GGA-PBE run on Rb2CuCrCl6 in Fm-3m finished: maximum local moment m_max = 2.81 Bohr magnetons, magnetization = 0.00 T, energy gain of the FM state over the most stable alternative spin configuration = -9 meV per magnetic atom
r²SCAN+D4 run on IrTeI in P21/m finished: magnetic moment = 0.00 μB per atom